Calculated properties

* Hg₄SSe₂Te (P-4m2): hybrid DFT (HSE06) mean atomic volume 30.0 Å^3/atom